First-principles data

HgZn2Te3 (space group No. 119) by PBEsol -> bulk modulus 48 GPa
LaRh6Si3Sb (space group No. 187) by r2SCAN -> density of electronic states g(E) within roughly 0.4 eV on either side of the Fermi level 0.395 states/eV per atom
MgAg3Ga3 (space group No. 166) by PET-OMAD-S (machine-learned potential) -> formation energy per atom 0.0 eV atom⁻¹
V2OH2F2 (space group No. 15) by r2SCAN -> bulk modulus 79 GPa
SnH2F2 (space group P21), In substituting for Sn, 1 in 6 by DD-RSH-CAM -> theoretical energy separation between the highest filled and lowest empty states 3.397 eV, net magnetic moment of the simulation cell (spin only) 1 μ_B
Ca3Cu2Mn2As4 (space group No. 164), Ge replacing As (3-fold site), 1 in 12 by PBEsol -> substitution energy E_sub 1.0 eV
CaZnP (space group C2/m), (001) surface, 12.5 Å film by PBEsol -> specific surface energy 0.5 J/m^2
CsMnVCl6(11-20) surface (space group No. 149), 9.5 Å film by HSE06 -> highest spin magnetic moment among all atomic sites 4.614 μ_B
CaCu4P2 (space group R-3m), Si substituting for P, 1 in 8 by rVV10 (remark: doubtful: it includes the strain energy of another functional's geometry) -> substitution energy E_sub 0.6 eV
ScCo4Al8 (space group No. 71), Pb replacing Al (next to 5 Al, 4 Co and 1 Sc), 1 in 16 by r2SCAN -> density of electronic states g(E) within roughly 0.4 eV on either side of the Fermi level 0.636 states/eV per atom
ordered Mg0.5Zn0.5O (space group No. 156), Al replacing Zn (site 1 of 3), 11.1% Al by r2SCAN -> unit-cell edge length a 3.260 angstrom, c-axis length 15.43 angstrom, avg. dopant–NN distance (4 neighbors) 1.793 angstrom, lattice volume change on a per-atom basis 0.041 %
TaCrAlC (space group P63mc), (10-10) surface, 7.7 Å film by PBEsol -> net magnetic moment μ 0.1 μB/atom
AgScCdAl (space group No. 47) by r2SCAN -> average volume per atom 19 Å3/atom
AgBiF4 (space group P4/mmm), (101) surface, 13.0 Å film by PBEsol -> specific surface energy 0.3 J/m^2
VNbO4 (space group P2/c), (001) surface, 10.0 Å film by r2SCAN -> net magnetic moment μ 0.3 μB/atom
CrNi5Zn4(110) surface (space group No. 123), 5.5 Å film by PBEsol (remark: doubtful: the cells may be in different spin or electronic states, so their differences needn't come from the stated change) -> work function φ 4.7 eV
YIr6Ge3Si (space group P-6m2) by optB88-vdW -> density of electronic states g(E) within roughly 0.4 eV on either side of the Fermi level 0.369 states/eV per atom
Rb2As2SSe3 (space group P1), neutral S interstitial, 32-atom cell by HLE17 -> theoretical largest energy gap near the Fermi level 2.026 eV, theoretical energy separation between the highest filled and lowest empty states 2.026 eV
InGa2TeSe2 (space group P3m1), P substituting for Te (site 2 of 2), 1 in 8 by r2SCAN (remark: doubtful: it includes the strain energy of another functional's geometry) -> substitution energy E_sub 1.0 eV
KNaSmNbO5 (space group No. 129) by HSE06 -> net magnetic moment μ 0.6 μB/atom
Ca2ZnNAs (space group P4/mmm), Sb substituting for As, 1 in 6 by PET-OMat-S (machine-learned potential) -> substitution energy E_sub 0.4 eV
Cs2Ca2PSb (space group No. 99) by PET-OMat-S (machine-learned potential) -> bulk modulus 17 GPa
AuAg2SiSe4 (space group No. 121) by r2SCAN+SOC -> density of electronic states g(E) within roughly 0.4 eV on either side of the Fermi level 0.468 states/eV per atom
CaAu6Si2 (space group P4/mmm) by optB88-vdW -> density of electronic states g(E) within roughly 0.4 eV on either side of the Fermi level 0.305 states/eV per atom
Bi5S8 (space group F-43m), neutral Bi interstitial, 26-atom cell, Bi-rich by HSE06 (remark: doubtful: it includes the strain energy of another functional's geometry) -> E_form -1.9 eV
Mg2LaY2 (space group No. 63) by vdW-DF-C09 (remark: doubtful: it includes the strain energy of another functional's geometry) -> formation energy per atom 0.0 eV atom⁻¹
α-caesium tetraiodocadmate, In replacing Cd, 1 in 4 by r2SCAN+D3(BJ)-ATM -> net magnetic moment of the simulation cell (spin only) 1 μ_B, highest spin magnetic moment among all atomic sites 0.286 μ_B
In6GaAlN8 (space group P3m1), neutral He interstitial, 32-atom cell by r2SCAN -> largest host-atom relaxation distance 0.035 angstrom
MgCdSSe(010) surface (space group No. 8), 4.2 Å film by PET-OMAD-S (machine-learned potential) -> specific surface energy 0.4 J/m^2
Pb4TeSO10 (space group No. 8) by HSE06 -> directionally averaged hole effective mass (harmonic mean) 1.503 m0
AlPSSe3 (space group P1), neutral S vacancy, 36-atom cell, from the pure elements by PET-OMat-S+D3(BJ) (machine-learned potential) -> E_form 1.8 eV
Ca2MgCu4Si3 (space group No. 21), La replacing Ca, 1 in 6 by PBEsol -> substitution energy E_sub -0.7 eV